At the TPSS level, 3C-SiC [F-43m] (-3% uniaxial strain along [001], other dimensions held) (remark: doubtful: the result may have an error that comes from the set-up or the analysis) shows a mean electron effective mass of 0.30 m_e. Experiment gives unstrained SiC (zincblende, F-43m) an electron mass of 0.31 m_e.

According to r2SCAN meta-GGA, tetragonal MgZnO2 (magnesium zinc oxide) [P-4m2] has a mean electron effective mass of 0.29 m_e.

At the DFT (PBEsol) level, rhombohedral Ba2ClN [R-3m] shows a mean electron effective mass of 0.56 m_e.

According to DFT (PBEsol), cubic Nb4Fe3RuSb4 (niobium iron ruthenium antimonide) [P-43m] has a mean electron effective mass of 0.30 m_e.

At the DFT (PBEsol) level, trigonal Al2AsP [P3m1] (+1.2% biaxial strain in the (11-20) plane) (remark: doubtful) shows a mean electron effective mass of 0.32 m_e.

At the DFT (PBEsol) level, Al2PSb [P-4m2] (+0.75% uniaxial strain along [001]) (remark: doubtful) shows a mean electron effective mass of 0.26 m_e.

At the MS2 level, ceria (cerium dioxide) (+1.5% biaxial strain in the (001) plane, other dimensions held) (remark: doubtful) shows a mean electron effective mass of 3.36 m_e.

According to RPBE, Ca3NSb [Pm-3m] (+0.8% uniaxial strain along [001]) has a mean electron effective mass of 0.18 m_e.

At the MS2 level, rock-salt SrSe [Fm-3m] (+1.5% uniaxial strain along [001]) (remark: doubtful) shows a mean electron effective mass of 0.40 m_e.

At the revPBE level, ilmenite magnesium metatitanate (remark: doubtful) shows a mean electron effective mass of 3.88 m_e.

According to r2SCAN+D3(BJ), tetragonal KLiTe (potassium lithium telluride) [P4/nmm] has a mean electron effective mass of 0.27 m_e.

At the DFT (PBE) level, rhombohedral BeZnSe2 (beryllium zinc selenide) [R3m] (+0.5% biaxial strain in the (0001) plane) shows a mean electron effective mass of 0.16 m_e.

At the r2SCAN meta-GGA level, perovskite cesium cadmium fluoride shows a mean electron effective mass of 0.42 m_e.

According to r2SCAN meta-GGA, alpha-germanium monotelluride [R3m] (+1.6% biaxial strain in the (0001) plane, other dimensions held) has a mean electron effective mass of 0.23 m_e.

At the optB88-vdW level, rock salt calcium selenide (at 3 GPa) shows a mean electron effective mass of 0.38 m_e.

At the DFT (PBEsol) level, rhombohedral GaAlP2 (gallium aluminum phosphide) [R3m] (remark: doubtful) shows a mean electron effective mass of 0.39 m_e.

According to WC, rhombohedral ScInN2 (scandium indium nitride) [R-3m] has a mean electron effective mass of 0.66 m_e.

According to AM05, tetragonal tin(IV) sulfide [I-42d] has a mean electron effective mass of 0.33 m_e.

According to DFT (PBEsol), perovskite potassium magnesium hydride (-2.25% uniaxial strain along [111]) has a mean electron effective mass of 0.35 m_e.

According to r2SCAN meta-GGA, cubic aurous sulfide [Pn-3m] (at 1 GPa) (remark: doubtful) has a mean electron effective mass of 0.21 m_e.

At the DFT (PBEsol) level, wurtzite cadmium sulphide (at 2 GPa) shows a mean electron effective mass of 0.12 m_e. In the lab, CdS (P63mc) at ambient pressure shows an electron mass of 0.21 m_e (average weighted mass).

According to DFT (PBEsol), orthorhombic O8SiSn3 [Immm] has a mean electron effective mass of 0.22 m_e.

At the DFT (PBEsol) level, CaS [Fm-3m] (on the lattice of SrS) shows a mean electron effective mass of 0.47 m_e.

According to TASK, zinc blende ZnS [F-43m] (+3% uniaxial strain along [001]) has a mean electron effective mass of 0.24 m_e. Experimentally, unstrained ZnS (zincblende, F-43m) has an electron mass of 0.3 m_e (298 K).